DFT results

C at the Σ11 symmetric tilt grain boundary of bcc W with boundary plane (332) and tilt axis [1-10], Γ = 1/0.94 atoms/nm² by DFT-r2SCAN (remark: only its sign was checked against measurements) -> change in ideal work of separation per segregant atom, Rice-Wang thermodynamic model, segregant remaining at its as-fractured site (negative if embrittling) 0.71 eV, W_sep(segregated) − W_sep(clean), as-cleaved solute position 0.12 J/m²